Computed values

tetragonal Ta3Nb2Pt [P4/mmm]
functional: r2SCAN
reflectance at 450 nm: 52 %
reflectance at 550 nm: 62 %
reflectance at 633 nm: 64 %
reflectance at 650 nm: 65 %

hexagonal Zr3Pt2In3 [P-62m]
functional: r2SCAN
reflectance at 450 nm: 53 %
reflectance at 550 nm: 54 %
reflectance at 633 nm: 58 %
reflectance at 650 nm: 59 %

cubic Fe15Co [Pm-3m]
functional: r2SCAN
reflectance at 450 nm: 50 %
reflectance at 550 nm: 51 %
reflectance at 633 nm: 53 %
reflectance at 650 nm: 53 %

Pd2AgAl [P4/mmm]
functional: r2SCAN
reflectance at 450 nm: 51 %
reflectance at 550 nm: 55 %
reflectance at 633 nm: 68 %
reflectance at 650 nm: 70 %

rhombohedral BaSr2Mg2Ga2 [R-3m]
functional: r2SCAN
reflectance at 450 nm: 49 %
reflectance at 550 nm: 51 %
reflectance at 633 nm: 55 %
reflectance at 650 nm: 56 %

monoclinic Y2Pd2Ag3 [C2/m]
functional: r2SCAN
reflectance at 450 nm: 48 %
reflectance at 550 nm: 46 %
reflectance at 633 nm: 53 %
reflectance at 650 nm: 54 %

cubic Sc2RuAu [Fm-3m]
functional: r2SCAN
reflectance at 450 nm: 41 %
reflectance at 550 nm: 41 %
reflectance at 633 nm: 47 %
reflectance at 650 nm: 49 %

tetragonal CeRu2Ge2 [I4/mmm]
functional: r2SCAN
reflectance at 450 nm: 45 %
reflectance at 550 nm: 51 %
reflectance at 633 nm: 49 %
reflectance at 650 nm: 49 %

SrRh6Si4 [P-6m2]
functional: r2SCAN
reflectance at 450 nm: 48 %
reflectance at 550 nm: 55 %
reflectance at 633 nm: 54 %
reflectance at 650 nm: 54 %

Ba4Al3Ge5 [P-6m2]
functional: r2SCAN
reflectance at 450 nm: 39 %
reflectance at 550 nm: 42 %
reflectance at 633 nm: 37 %
reflectance at 650 nm: 36 %

rhombohedral Sc3Pd4Zn [R-3m]
functional: r2SCAN
reflectance at 450 nm: 26 %
reflectance at 550 nm: 41 %
reflectance at 633 nm: 53 %
reflectance at 650 nm: 58 %

La2IrAuGa [P21/m]
functional: r2SCAN
reflectance at 450 nm: 46 %
reflectance at 550 nm: 50 %
reflectance at 633 nm: 51 %
reflectance at 650 nm: 51 %

orthorhombic Ni2S [Cmc2_1]
functional: r2SCAN
reflectance at 450 nm: 49 %
reflectance at 550 nm: 45 %
reflectance at 633 nm: 47 %
reflectance at 650 nm: 47 %

orthorhombic VRh3Pt2 [Cmmm]
functional: r2SCAN
reflectance at 450 nm: 72 %
reflectance at 550 nm: 74 %
reflectance at 633 nm: 76 %
reflectance at 650 nm: 76 %

La3Rh7Au2 [R-3m]
functional: r2SCAN
reflectance at 450 nm: 54 %
reflectance at 550 nm: 58 %
reflectance at 633 nm: 62 %
reflectance at 650 nm: 63 %

monoclinic Ir3Te4Se2 [C2/m]
functional: r2SCAN
reflectance at 450 nm: 51 %
reflectance at 550 nm: 49 %
reflectance at 633 nm: 48 %
reflectance at 650 nm: 48 %

L21 Ru2CrSn
functional: r2SCAN
reflectance at 450 nm: 58 %
reflectance at 550 nm: 59 %
reflectance at 633 nm: 59 %
reflectance at 650 nm: 58 %

MgZr2N [R3m]
functional: r2SCAN
reflectance at 450 nm: 43 %
reflectance at 550 nm: 48 %
reflectance at 633 nm: 48 %
reflectance at 650 nm: 50 %

hexagonal La3NiSn3Ge2 [P-62m]
functional: r2SCAN
reflectance at 450 nm: 55 %
reflectance at 550 nm: 53 %
reflectance at 633 nm: 57 %
reflectance at 650 nm: 56 %

tetragonal Zr2Cu3 [P4/nmm]
functional: r2SCAN
reflectance at 450 nm: 54 %
reflectance at 550 nm: 55 %
reflectance at 633 nm: 55 %
reflectance at 650 nm: 55 %

tetragonal Fe6NiIr [P4/mmm]
functional: r2SCAN
reflectance at 450 nm: 51 %
reflectance at 550 nm: 60 %
reflectance at 633 nm: 61 %
reflectance at 650 nm: 61 %

monoclinic Pd6Au2Sb [C2/m]
functional: r2SCAN
reflectance at 450 nm: 57 %
reflectance at 550 nm: 64 %
reflectance at 633 nm: 67 %
reflectance at 650 nm: 67 %

orthorhombic Mg8PdSn2 [Immm]
functional: r2SCAN
reflectance at 450 nm: 73 %
reflectance at 550 nm: 72 %
reflectance at 633 nm: 69 %
reflectance at 650 nm: 69 %

monoclinic Y3Pd2Ga4 [C2/m]
functional: r2SCAN
reflectance at 450 nm: 46 %
reflectance at 550 nm: 54 %
reflectance at 633 nm: 60 %
reflectance at 650 nm: 61 %